Compound; Space group; Case; Method; a-axis length [Å]; Lattice parameter c [Å]; Doped-site bond distance d_avg, averaged over the 12 nearest neighbours [Å]; Atomic volume change ΔΩ/Ω0 [%]
Ni₅Pd₃; R3̄m; manganese on the nickel site (MnNi) (next to 12 Ni), Mn doping level: 20%; DFT-PBEsol; 2.637; 49.49; 2.540; 1.959